Simulation summary

tetragonal Na₄RuP₄H₂ [#128] by r2SCAN => formation energy per atom -0.29 eV atom⁻¹